Calculated properties

PBEsol on rescaled r2SCAN geometries predicts that a freestanding 1.23-nm-thick (111)-oriented thin film of cobalt silicide CoSi2 (Fm-3m, No. 225) (slab of 12 atomic planes cleaved to leave Si 0.77 Å above the underlying Co plane on each face, conduction along [10-1] at 300 K) (remark: not checked against measurements) has a ballistic Landauer conductance per unit width at μ − E_F = -0.2 eV of 13.7 G₀/nm, a ballistic Landauer conductance per unit width at μ − E_F = -0.1 eV of 13.7 G₀/nm, a ballistic Landauer conductance per unit width at μ − E_F = +0.1 eV of 11.8 G₀/nm and a ballistic Landauer conductance per unit width at μ − E_F = +0.2 eV of 9.91 G₀/nm.